First-principles data

With RPBE on rescaled rev-vdW-DF2 geometries, we obtain for Al/Ni-terminated NiAl(110) with one Al atom 4.2 Å below the surface replaced by Ge (remark: the same calculation in rev-vdW-DF2 missed its lab check on pure metals) a reaction energy ΔE for host + Ge(s) → Ge-substituted host + Al(s) of 1.09 eV.
With RPBE on rescaled rev-vdW-DF2 geometries, we obtain for Ge substituting for one Ru atom at a depth of 2.2 Å in Ru/Si-terminated RuSi(110) (CsCl structure) (remark: the same calculation in rev-vdW-DF2 missed its lab check on pure metals; metastable, as a structure with a displaced host atom lies lower) a reaction energy ΔE for host + Ge(s) → Ge-substituted host + Ru(s) of 3.17 eV and an impurity segregation energy, E(this site) − E(same site type 4.2 Å deep) of -0.86 eV.
With BEEF-vdW on rescaled rev-vdW-DF2 geometries, we obtain for Ti in place of one W atom 5.1 Å below the Si-terminated tetragonal WSi2(112) surface (remark: the same calculation in rev-vdW-DF2 missed its lab check on pure metals) a reaction energy ΔE for host + Ti(s) → Ti-substituted host + W(s) of -0.28 eV.
With BEEF-vdW on rescaled rev-vdW-DF2 geometries, we obtain for Si-terminated MnP-type RhSi(011) with one Si atom replaced by W at a depth of 4.2 Å (c > a > b cell setting) (remark: the same calculation in rev-vdW-DF2 missed its lab check on pure metals; a whole plane shifted sideways, so it may depend on the slab's size) a reaction energy ΔE for host + W(s) → W-substituted host + Si(s) of 3.48 eV.
Calculations on F substituting for one Ru atom at a depth of 4.2 Å in Al/Ru-terminated RuAl(110) (fluorine relaxes away from the ideal site) with BEEF-vdW on rescaled rev-vdW-DF2 geometries (remark: the same calculation in rev-vdW-DF2 missed its lab check on pure metals) yield a ΔE for host + HF(g) → host with F replacing one Ru + ½ H2(g) + Ru(s) of 2.59 eV.
Calculations on Ta in place of one Ru atom 4.2 Å below the Ru(0001) surface with RPBE on rescaled rev-vdW-DF2 geometries (remark: the same calculation in rev-vdW-DF2 missed its lab check on pure metals) yield a reaction energy ΔE for host + Ta(s) → Ta-substituted host + Ru(s) of -0.64 eV.
With BEEF-vdW on rescaled rev-vdW-DF2 geometries, we obtain for substitutional N at a site 2.4 Å below the Al(111) surface (nitrogen relaxes away from the ideal site) (remark: the same calculation in rev-vdW-DF2 missed its lab check on pure metals; metastable, as a structure with a displaced host atom lies lower) an E_subst for N replacing Al, with μ(N) = E(NH3, gas) − (3/2)E(H2, gas) and μ(Al) = E(solid Al) per atom of 1.19 eV and an impurity segregation energy, E(this site) − E(same site type 4.7 Å deep) of -0.02 eV.
With RPBE on rescaled rev-vdW-DF2 geometries, we obtain for the In_Si defect in the topmost plane of the Si-terminated (10-12) surface of TaSi2 (remark: the same calculation in rev-vdW-DF2 missed its lab check on pure metals) an E_subst for In replacing Si, with μ(In) = E(InH3, gas) − (3/2)E(H2, gas) and μ(Si) = E(solid Si) per atom of -1.18 eV and an impurity segregation energy, E(this site) − E(same site type 4.2 Å deep) of -1.59 eV.
With rev-vdW-DF2, we obtain for the Ga_Zr defect 4.3 Å beneath the Si-terminated (021) surface of ZrSi2 (axes c < a < b) (remark: this method missed its lab check on pure metals) an E_subst for Ga replacing Zr, with μ(Ga) = E(GaH3, gas) − (3/2)E(H2, gas) and μ(Zr) = E(solid Zr) per atom of 3.09 eV.
Calculations on Al substituting for one Si atom at a depth of 2.5 Å in Ni/Si-terminated NiSi(111) (c > a > b cell setting) with r2SCAN+rVV10 on rescaled rev-vdW-DF2 geometries (remark: the same calculation in rev-vdW-DF2 missed its lab check on pure metals) yield a reaction energy ΔE for host + Al(s) → Al-substituted host + Si(s) of -0.01 eV and an impurity segregation energy, E(this site) − E(same site type 4.9 Å deep) of 0.06 eV.
Calculations on Ru in place of one Rh atom in the top plane of the stepped Rh(211) surface with rev-vdW-DF2 (remark: this method missed its lab check on pure metals) yield a reaction energy ΔE for host + Ru(s) → Ru-substituted host + Rh(s) of 0.51 eV and an impurity segregation energy, E(this site) − E(same site type 4.5 Å deep) of 0.47 eV.
Calculations on Al in place of one Si atom 5.1 Å below the Si-terminated C49-TiSi2(021) surface (axes a < c < b) with rev-vdW-DF2 (remark: this method missed its lab check on pure metals; the real surface would probably be partly covered by its own adatoms) yield a reaction energy ΔE for host + Al(s) → Al-substituted host + Si(s) of 0.16 eV.
Calculations on substitutional Cu at a site 3.8 Å below the Ir(100) surface with r2SCAN+rVV10 on rescaled rev-vdW-DF2 geometries (remark: the same calculation in rev-vdW-DF2 missed its lab check on pure metals; the real surface reconstructs, unlike this one) yield a reaction energy ΔE for host + Cu(s) → Cu-substituted host + Ir(s) of 0.45 eV.
With RPBE on rescaled rev-vdW-DF2 geometries, we obtain for Pt substituting for one Rh atom at a depth of 2.3 Å in Al/Rh-terminated RhAl(110) (remark: the same calculation in rev-vdW-DF2 missed its lab check on pure metals) a reaction energy ΔE for host + Pt(s) → Pt-substituted host + Rh(s) of 0.10 eV and an impurity segregation energy, E(this site) − E(same site type 4.3 Å deep) of -0.18 eV.
Calculations on Br substituting for one Sc atom at a depth of 2.6 Å in Al/Sc-terminated Al3Sc(111) (bromine relaxes away from the ideal site) with r2SCAN+rVV10 on rescaled rev-vdW-DF2 geometries (remark: the same calculation in rev-vdW-DF2 missed its lab check on pure metals) yield a ΔE for host + HBr(g) → host with Br replacing one Sc + ½ H2(g) + Sc(s) of 3.59 eV and an impurity segregation energy, E(this site) − E(same site type 4.9 Å deep) of -1.50 eV.
With rev-vdW-DF2, we obtain for Ti substituting for one Si atom at a depth of 1.9 Å in Si-terminated NbSi2(10-12) (remark: this method missed its lab check on pure metals) a reaction energy ΔE for host + Ti(s) → Ti-substituted host + Si(s) of 0.98 eV and an impurity segregation energy, E(this site) − E(same site type 4.1 Å deep) of 0.01 eV.
With RPBE on rescaled rev-vdW-DF2 geometries, we obtain for substitutional S at a site 4.1 Å below the Cu(111) surface (remark: the same calculation in rev-vdW-DF2 missed its lab check on pure metals) an energy to replace one copper atom with sulfur, using gaseous H2S minus H2 as the source and solid copper as the sink of 1.10 eV.
Calculations on zirconium in place of an ruthenium atom in amorphous Ru50Ta50 (avg. over sites) with RPBE on r2SCAN geometries (remark: not checked against measurements; a learned potential made the glass; only 2 sites gave a value) yield a substitution energy relative to bulk Zr and bulk Ru of 0.70 eV.
Calculations on stepped Mo(321) with one Mo atom at a depth of 0.7 Å replaced by N (nitrogen relaxes away from the ideal site) with rev-vdW-DF2 (remark: this method missed its lab check on pure metals; metastable, as the impurity lies lower away from the site) yield an E_subst for N replacing Mo, with μ(N) = E(NH3, gas) − (3/2)E(H2, gas) and μ(Mo) = E(solid Mo) per atom of 0.35 eV and an impurity segregation energy, E(this site) − E(same site type 4.0 Å deep) of -1.86 eV.
With r2SCAN+rVV10 on rescaled rev-vdW-DF2 geometries, we obtain for carbon incorporated at one lattice site of the aluminum plane that terminates the (001) surface of theta-phase CuAl2 (carbon relaxes away from the ideal site) (remark: the same calculation in rev-vdW-DF2 missed its lab check on pure metals) a ΔE_sub for C replacing Al, with μ(C) = E(CH4, gas) − 2 E(H2, gas) and μ(Al) = E(solid Al) per atom of 3.17 eV and an impurity segregation energy, E(this site) − E(same site type 4.7 Å deep) of -0.59 eV.
Calculations on Zr substituting for one Si atom at a depth of 4.5 Å in Si-terminated CoSi2(111) with RPBE on rescaled rev-vdW-DF2 geometries (remark: the same calculation in rev-vdW-DF2 missed its lab check on pure metals; the thin clean slab is slightly more stable with its upper planes slid) yield a reaction energy ΔE for host + Zr(s) → Zr-substituted host + Si(s) of 0.47 eV and an impurity segregation energy, E(this site) − E(same site type 6.1 Å deep) of -0.03 eV.
Calculations on substitutional O at a site 4.6 Å below the W(100) surface (oxygen relaxes away from the ideal site) with BEEF-vdW on rescaled rev-vdW-DF2 geometries (remark: the same calculation in rev-vdW-DF2 missed its lab check on pure metals) yield an energy to replace one tungsten atom with oxygen, using gaseous H2O minus H2 as the source and solid tungsten as the sink of 3.67 eV.
Calculations on the Mo_Ir defect 0.6 Å beneath the Si-terminated (011) surface of IrSi (c > a > b cell setting) with r2SCAN+rVV10 on rescaled rev-vdW-DF2 geometries (remark: the same calculation in rev-vdW-DF2 missed its lab check on pure metals) yield a reaction energy ΔE for host + Mo(s) → Mo-substituted host + Ir(s) of 1.74 eV and an impurity segregation energy, E(this site) − E(same site type 3.5 Å deep) of 0.29 eV.
With rev-vdW-DF2, we obtain for one platinum atom incorporated in delta-phase Ni2Si at the silicon lattice site 3.1 Å below the (100) surface terminated by nickel (c > a > b cell setting) (remark: this method missed its lab check on pure metals; the clean slab may be magnetic; a whole plane shifted sideways, so it may depend on the slab's size) a reaction energy ΔE for host + Pt(s) → Pt-substituted host + Si(s) of 2.08 eV.
With PBEsol on r2SCAN geometries, we obtain for P on Ta's site in amorphous Ta4N5 (mean over sites) (remark: not checked against measurements; a learned potential made the glass) a substitution energy relative to bulk P and bulk Ta of 1.96 eV.
Calculations on Al in place of one Si atom 2.3 Å below the Mo/Si-terminated tetragonal MoSi2(110) surface with r2SCAN+rVV10 on rescaled rev-vdW-DF2 geometries (remark: the same calculation in rev-vdW-DF2 missed its lab check on pure metals) yield a reaction energy ΔE for host + Al(s) → Al-substituted host + Si(s) of 0.21 eV and an impurity segregation energy, E(this site) − E(same site type 4.5 Å deep) of 0.06 eV.
Calculations on the Hf_Si defect in the topmost plane of the Si-terminated (011) surface of PtSi (c > a > b cell setting) with rev-vdW-DF2 (remark: this method missed its lab check on pure metals) yield a reaction energy ΔE for host + Hf(s) → Hf-substituted host + Si(s) of 0.31 eV and an impurity segregation energy, E(this site) − E(same site type 5.1 Å deep) of 0.14 eV.
Calculations on Al in place of one Co atom 2.1 Å below the Al/Co-terminated CoAl(110) surface with rev-vdW-DF2 (remark: this method missed its lab check on pure metals) yield a substitution energy of Al for Co relative to solid Al and ferromagnetic bulk Co of 0.90 eV and an impurity segregation energy, E(this site) − E(same site type 4.1 Å deep) of -0.88 eV.
With BEEF-vdW on rescaled rev-vdW-DF2 geometries, we obtain for the W_Ni defect 0.7 Å beneath the Si-terminated (111) surface of NiSi2 (remark: the same calculation in rev-vdW-DF2 missed its lab check on pure metals) a substitution energy of W for Ni relative to solid W and ferromagnetic bulk Ni of 1.99 eV and an impurity segregation energy, E(this site) − E(same site type 3.8 Å deep) of -0.26 eV.
With RPBE on r2SCAN geometries, we obtain for iridium in place of an titanium atom in amorphous Ti42C17N41 (avg. over sites) (remark: not checked against measurements; a learned potential made the glass) a substitution energy relative to bulk Ir and bulk Ti of 3.82 eV.
Calculations on B on Ta's site in amorphous Ta4N5 (mean over sites) with RPBE on r2SCAN geometries (remark: not checked against measurements; a learned potential made the glass) yield a substitution energy relative to bulk B and bulk Ta of 1.11 eV.
Calculations on As substituting for one Sc atom at a depth of 2.6 Å in Sc-terminated ScSi(010) (axes c < a < b) with RPBE on rescaled rev-vdW-DF2 geometries (remark: the same calculation in rev-vdW-DF2 missed its lab check on pure metals) yield an E_subst for As replacing Sc, with μ(As) = E(AsH3, gas) − (3/2)E(H2, gas) and μ(Sc) = E(solid Sc) per atom of 2.29 eV and an impurity segregation energy, E(this site) − E(same site type 4.8 Å deep) of -0.18 eV.